{"formula": "Al3InP4", "sg": "P-43m", "case": "+1% uniaxial strain along [001]", "xc": "GFN1-xTB (tight binding)", "strain energy [meV atom⁻¹]": 0.403, "uniaxial stress (tension positive) [GPa]": 0.587}
{"formula": "tetragonal TaFeSr₂O₆", "sg": "P4/mmm, no. 123", "case": "uniaxially strained by +0.8% along [100]", "xc": "SevenNet-0 (machine-learned potential)", "strain energy [meV atom⁻¹]": 0.693, "uniaxial stress (tension positive) [GPa]": 2.090}
{"formula": "P-gold(I) bromide", "case": "-0.8% (001) biaxial strain", "xc": "PBE+D3(BJ)", "strain energy [meV atom⁻¹]": 0.362, "average in-plane normal stress (+ tensile, − compressive) [GPa]": -0.245}
{"formula": "LaYAl2O6", "sg": "P4/mmm", "case": "+1.5% biaxial strain in the (001) plane", "xc": "GGA-PBE", "strain energy [meV atom⁻¹]": 5.443, "average in-plane normal stress (+ tensile, − compressive) [GPa]": 5.447}
{"formula": "hexagonal zirconium trichloride", "sg": "P6₃/mcm, no. 193", "case": "-3.6% equibiaxial strain in (10-10), other strain components zero", "xc": "PBE+D3(BJ)", "strain energy [meV atom⁻¹]": 17.40, "average in-plane normal stress (+ tensile, − compressive) [GPa]": -2.974}
{"formula": "trigonal Al₃Ga₂InN₆", "sg": "P3m1, no. 156", "case": "uniaxially strained by -2% along [0001]", "xc": "PET-OMat-S (machine-learned potential)", "strain energy [meV atom⁻¹]": 4.532, "uniaxial stress (tension positive) [GPa]": -5.973}
{"formula": "rhombohedral Cd₅S₂SeTe₂", "sg": "R3m, no. 160", "case": "uniaxially strained by -1.5% along [0001]", "xc": "Stillinger-Weber (force field)", "strain energy [meV atom⁻¹]": 1.642, "uniaxial stress (tension positive) [GPa]": -1.214}
{"formula": "tetragonal SnTiSr₂O₆", "sg": "I4/m, no. 87", "case": "uniaxially strained by +2% along [110]", "xc": "vdW-DF-C09", "strain energy [meV atom⁻¹]": 3.829, "uniaxial stress (tension positive) [GPa]": 4.737}
{"formula": "orthorhombic AuTe₂I", "sg": "Pmma, no. 51", "case": "-3% equibiaxial strain in (001), other strain components zero", "xc": "SevenNet-l3i5 (machine-learned potential)", "strain energy [meV atom⁻¹]": 11.27, "average in-plane normal stress (+ tensile, − compressive) [GPa]": -1.986}
{"formula": "O3-NaRhO2", "sg": "R-3m", "case": "+3% biaxial strain in the (0001) plane", "xc": "r²SCAN", "strain energy [meV atom⁻¹]": 18.96, "average in-plane normal stress (+ tensile, − compressive) [GPa]": 9.299}
{"formula": "Au2CuIn3Sn6", "sg": "P3m1", "case": "+0.8% biaxial strain in the (0001) plane", "xc": "GGA-PBEsol", "remark": "doubtful", "strain energy [meV atom⁻¹]": 0.604}
{"formula": "NbO2", "sg": "I41/a", "case": "-0.75% biaxial strain in the (001) plane", "xc": "GGA-PBEsol", "strain energy [meV atom⁻¹]": 1.544, "average in-plane normal stress (+ tensile, − compressive) [GPa]": -2.562}
{"formula": "orthorhombic zinc silicon nitride", "case": "uniaxially strained by -0.75% along [100]", "xc": "MACE-MPA-0+D3(BJ) (machine-learned potential)", "strain energy [meV atom⁻¹]": 0.530, "uniaxial stress (tension positive) [GPa]": -2.175}
{"formula": "hexagonal SnTa₃S₆", "sg": "P6₃/mcm, no. 193", "case": "-3% equibiaxial strain in (0001), other strain components zero", "xc": "CHGNet 0.3.0 (machine-learned potential)", "strain energy [meV atom⁻¹]": 20.53, "average in-plane normal stress (+ tensile, − compressive) [GPa]": -5.479}
{"formula": "alpha-lead dioxide", "sg": "Pbcn, no. 60", "case": "+1% (100) biaxial strain", "xc": "GGA-PBEsol", "strain energy [meV atom⁻¹]": 0.646, "average in-plane normal stress (+ tensile, − compressive) [GPa]": 0.943}
{"formula": "zinc-blende GaAs", "sg": "F-43m", "case": "+0.75% biaxial strain in the (001) plane", "xc": "Tersoff (force field)", "strain energy [meV atom⁻¹]": 1.047, "average in-plane normal stress (+ tensile, − compressive) [GPa]": 0.979}